At the PBEsol level, Cd<sub>3</sub>Zr (I4/mmm, tetragonal) shows a formation energy of -0.1 eV per atom.

At the SCAN level, BaO<sub>6</sub>SrZr<sub>2</sub> (P4/mmm, tetragonal) (remark: doubtful: it includes the strain energy of another functional's geometry) shows a formation energy of -3.7 eV per atom.

According to PBEsol, Bi<sub>2</sub>NbTa (Pc, monoclinic) has a formation energy of 0.4 eV per atom.

At the PBE level, TaAsCl (P-3m1) (remark: doubtful: it includes the strain energy of another functional's geometry) shows a formation energy of -0.4 eV per atom.